Compound, Symmetry, System, Functional, Remark, Result
amorphous In-Ga-Zn oxide (In:Ga:Zn = 2:1:1), -, "In atom (bonded to 6 O; to 5 O without the defect; 2.62 Å from the defect) at interstitial H (charge -1; as a hydroxyl; nearest metals In at 2.4 Å, In at 2.6 Å, Zn at 2.6 Å, In at 2.6 Å and In at 3.3 Å)", r²SCAN, "not checked against measurements; a learned potential made the glass; it may ionize in a larger cell; metals trap two of the electrons, and in HSE06 such forms are almost never as stable as charge +1; without the cell's charged background, about 0.2 eV higher per unit of positive charge; with the core hole its sign may differ", initial-state In 1s binding-energy shift (relative to its element's mean in the defect-free film) -0.08 eV; initial-state In 1s binding-energy shift (relative to the same atom without the defect) 0.03 eV
gas-phase reaction [Cu(OMe)]2 → 2 Cu(OMe), -, -, ωB97M-V//PBE0-D3(BJ), "not checked against measurements; unsure, as CCSD(T) disagrees", dissociation enthalpy at 298 K 190.6 kJ/mol; Gibbs energy of reaction at 298 K and 1 bar 144 kJ/mol; Gibbs energy of reaction at 500 K and 1 bar 111 kJ/mol; Gibbs energy of reaction at 700 K and 1 bar 78 kJ/mol
zinc-blende aluminum phosphide, -, "Zr on the Al site (ZrAl), charge +1, no free-carrier scattering, 1e20 defects/cm³", PBEsol (partly with r2SCAN force constants) + T-matrix and Boltzmann transport, "the same calculation in r2SCAN missed its lab check on dopants that give free carriers; the defect's scattering is probably a little low; from a small supercell, whose images affect the defect strongly", lattice thermal conductivity at 300 K (with only the defect's force-constant change) 45.8 W/(m K)
diamond cubic Si, Fd-3m, "Au on Si's site next to Sb on Si's site, net spin 1 μB at charge +1 and 2 μB at charge 0", HSE, the spin is unsure, transition level above valence band (+1/0) 0.29 eV; transition level below conduction band (+1/0) 0.85 eV
gas-phase SiHFCl2 fragmenting into SiHFCl and atomic chlorine, -, -, ωB97M-V//ωB97X-D3(BJ), not checked against measurements, bond dissociation energy at 0 K 4.93 eV
SiO2 on Si(110), -, "Si dangling bond (backed by three Si, a centre of the Pb family) with added F near the interface, 0.8 Å into the Si from interface 2", HSE, one site in one model, "net spin moment (charge state 0) 0.00 μB; length of the F atom's shortest bond, to Si (charge state 0) 1.602 Å; intrinsic atomic orbital (IAO) charge of the F atom (charge state 0) -0.53 e"
free-standing (10-11) film of 3 cation layers cut from hexagonal (P-3m1) La2O3, -, "indexed on a 3.9 × 3.9 × 6.1 Å cell, bare", HSE06 on r2SCAN+rVV10 geometries, "not checked against measurements; the film left that phase as it relaxed, and what it became depends on the search", "excess energy per surface area (mean of both faces, relative to the crystal) 1.053 J/m²; energy relative to the bulk hexagonal (P-3m1) phase 599.2 meV per cation; magnitude of the difference between its faces' vacuum levels 0.88 eV"
the reaction Co(CH2CHCH2)(CO)* → Co(CH2CHCH2)* + CO* on Al/Co-terminated CoAl(110), -, -, harmonic transition-state theory on RPBE//rev-vdW-DF2, the program warned about an electronic state, "log10 of the forward rate constant in s⁻¹ (200 °C) 13.0; log10 of the forward rate constant in s⁻¹ (300 °C) 13.1; log10 of the forward rate constant in s⁻¹ (400 °C) 13.1; log10 of the backward rate constant in s⁻¹ (300 °C, per site at unit coverages) 2.1"
gas-phase dissociation Sn(NEtMe)⁺ → Sn⁺ + NEtMe, -, -, ωB97M-V//ωB97X-D3(BJ), not checked against measurements, dissociation energy at 0 K 3.37 eV
[TiO(HPO4)(H2O)4] in aqueous solution, -, "distorted octahedral, singlet, ligand bound by 1 phosphoryl O, protonated at phosphoryl O; ligand, in any protonation state: phosphate", ωB97M-V/SMD//B3LYP-D4 with no outer waters, -, Wiberg bond order from Ti to the ligand's phosphoryl O 0.69; Wiberg bond order from Ti to oxo 1.97; lowest Wiberg bond order from Ti to water 0.17; highest Wiberg bond order from Ti to water 0.38
cyclo[CCHCHCHCH]/Al3Ti(110) adsorption system (Al-terminated surface), -, -, RPBE//rev-vdW-DF2, the same calculation in rev-vdW-DF2 missed its lab check, formation energy (against CH4(g) and H2(g)) 7.10 eV
electron-attachment-induced fragmentation of vapor-phase AsF4 into AsF3⁻ and neutral F, -, -, PBE0-D3(BJ)//ωB97X-D3(BJ), not checked against measurements, thermochemical threshold energy at 0 K 0.79 eV
CH3CHCHC(CH3)O(ads) → CH3CCHC(CH3)O(ads) + H(ads) on Si-terminated CoSi2(111), -, -, RPBE//rev-vdW-DF2, -, activation barrier from the adsorbed reactant 0.55 eV; energy of the transition state relative to the gas-phase reactant 0.31 eV
the aqueous cleavage of the Si-H bond of Si(GeH3)3-H (a cluster model of SiGe) by OH⁻, -, "3 further explicit waters, etchant at 1 mol/L, associative path", ωB97M-V/SMD//B3LYP-D4, this method missed its lab check, "Gibbs energy barrier at 25 °C (largest rise from the reactants or any minimum reached first) 78.4 kJ/mol; log10 of the Eyring rate per bond in s⁻¹ (25 °C, 1 mol/L of etchant) -0.9; log10 of the second-order Eyring rate constant per bond in L mol⁻¹ s⁻¹ (25 °C, dilute limit) -0.9"
Bi2Tl, #191, r2SCAN structure, GGA-PBEsol, "without dispersion, so weakly bound layers or chains may lie too far apart; the lattice has imaginary phonons at 295 K in one or more functionals", mean Fermi velocity 12.3 ×10⁵ m/s
cubic Y2O3, Ia-3, "F on O's site, with the pure elements as reservoirs", HSE, a lower state may be missing; not checked against measurements, formation energy with Fermi level in mid gap -1.21 eV; most stable charge with Fermi level in mid gap 1 e; formation energy with Fermi level at valence band top (charge +1) -4.03 eV; formation energy with Fermi level at valence band top (charge 0) 1.02 eV; formation energy with Fermi level at valence band top (charge -1) 6.67 eV